O$_4$Ra$_2$Si (#62), species: SiO2, start: crystal | hybrid DFT (HSE06) | energy to separate out SiO$_2$ as a solid phase 2.83 eV per formula unit of SiO₂ | first-step weight loss due to SiO$_2$ release 11 %